Calculated properties

- AuV3C2 (C2/m): r²SCAN ρ 9.02 g/cc, decomposition energy (negative if stable) 65 meV per atom, cohesive energy per atom 5.91 eV per atom, total DOS at the Fermi energy 0.54 per eV per atom
- AgSrSF (P4/nmm): r²SCAN+rVV10 average volume per atom 18.5 A^3/atom
- SnSi2O6 (C2/c): HSE net magnetic moment μ 0.00 μB/atom
- BiCdZnO6P (Pnma): GGA-PBEsol average volume per atom 13.1 A^3/atom
- (1 1 0)-oriented SnInIr surface (F-43m): r²SCAN+rVV10 surface energy γ 1.29 J/m2
- Ti7Rh10Ga3 (Cm): r²SCAN average volume per atom 14.3 A^3/atom
- Al3AsS3 (Pmm2): r²SCAN+rVV10 calculated E_gap 2.09 eV
- Ta2Hf2Y3LaN10 (Amm2): TASK calculated E_gap 0.61 eV
- ScY2Si2 (Pnma): r²SCAN shear elastic modulus 43 GPa, E-modulus 109 GPa
- (11-21)-oriented FeMoP surface (P-62m): RPBE (remark: on the FeP side of (11−21), next to Fe and Mo) DFT-RPBE N2 dissociation barrier starting from the gas-phase molecule 0.48 eV, activation barrier Ea for N2(ads) dissociation calculated with the RPBE functional 0.96 eV, RPBE transition-state energy for N2 dissociation 0.48 eV
- W27C26O (P-6m2), treated as non-magnetic: r²SCAN formation energy from the elements -0.22 eV per atom
- Mg3La2Si3O12 (I4_1/acd): r²SCAN ρ 4.52 g/cc, decomposition energy (negative if stable) 68 meV per atom, cohesive energy per atom 6.29 eV per atom
- Co3KO6 (Pmm2): r²SCAN calculated E_gap 0.52 eV
- (0 1 1)-oriented CuAg2AsO4 surface (P1): r²SCAN+rVV10 χ (semilocal DFT) 4.90 eV, VBM depth below vacuum (semi-local functional) 5.21 eV
- VSe2 (Pnnm): HSE calculated minimum vertical gap between the valence and conduction bands 1.64 eV
- LuOI (P4/nmm): HSE calculated minimum vertical gap between the valence and conduction bands 4.64 eV, calculated fundamental gap including spin–orbit effects 4.04 eV